Simulation summary

Sr4SiAs4 [P-43m], spin-unpolarized; r2SCAN+rVV10; calculated minimum vertical gap between the valence and conduction bands 0.24 eV
barium hexachloroplatinate [R-3m]; r2SCAN+D3; mean atomic volume 25.5 Å³ per atom
Pb2DyTaO6 [Imm2]; r²SCAN; mean atomic volume 15.8 Å³ per atom
magnesium thioaluminate [R-3m]; r2SCAN+rVV10 with independent particles and HSE06's gap; ion-clamped dielectric constant within the independent-particle approximation (IPA) 4.73; Abbe number V_d 23.5; polarization-dependent absorption edge shift 0.29 eV; photovoltaic efficiency limit for an absorber thickness of 500 nm 0.8 %; abs. coeff. (589 nm) 0.00 per μm
Na2Mg4Hg4Cd [Ibam]; r²SCAN; mean atomic volume 22.8 Å³ per atom
BaNb4O10 [Pmm2]; r²SCAN; magnetic moment 0.00 μ_B/atom
silver indium sulfide [R-3m]; a calculation of effective masses (r2SCAN on HSE06's structure, without spin-orbit coupling); smallest principal effective mass of holes 0.36 m_e; highest hole effective mass in any crystal direction 0.66 m_e; energy separation between the highest and second-highest valence bands at the VBM k-point 2.02 eV; minimum vertical separation between the two lowest conduction bands near the CBM (r2SCAN) 2.98 eV; minimum energy spacing between the highest and second-highest valence bands near the band edge 0.10 eV
Er2NiSn6 [Cmmm]; PBEsol, quasi-harmonic to first order; average α_L (PBEsol, 300–1000 K) 14.7 ×10⁻⁶ K⁻¹; mean linear thermal expansivity at 300 K calculated with the PBEsol functional 14.3 ×10⁻⁶ K⁻¹; average Grüneisen parameter at 300 K (PBEsol) 1.76; (∂P/∂T)_V at 300 K from PBEsol 3.09 MPa/K
LiBa2AuO4 [P4/mmm]; r²SCAN; K_0 87 GPa
CsNbS3 [Cmc2_1]; an independent-particle absorption spectrum (r2SCAN+rVV10, shifted to HSE06's gap); photon energy at which the absorption coefficient reaches 1 μm⁻¹ 2.01 eV; ion-clamped dielectric constant within the independent-particle approximation (IPA) 6.53; polarization-dependent absorption edge shift 0.34 eV; calculated offset of the absorption edge above E_g 0.65 eV
Rb2Pd3Te4 [Fddd], temperature: 300; Boltzmann equation in PET-OMat, on a structure that the potential relaxed and DFT didn't; directionally averaged lattice contribution to the thermal conductivity at 300 K (MLFF + BTE) 0.28 W/mK; lattice thermal conductivity (LTC) along the highest-LTC direction, MLFF-based BTE, 300 K 0.36 W/mK; smallest principal value of the MLIP-based BTE lattice thermal conductivity tensor at 300 K 0.13 W/mK; ratio of maximum to minimum directional lattice thermal conductivity at 300 K from the Boltzmann transport equation with a machine learning interatomic potential 2.75; direction-averaged LTC in the isotopically pure limit at 300 K (MLP-based phonon BTE) 0.28 W/mK; average phonon broadening relative to mode frequency at 300 K from the BTE with a machine-learning force field 7.0 %
Hg2Mo2O7 [P-1]; r²SCAN; E_f -1.57 eV atom⁻¹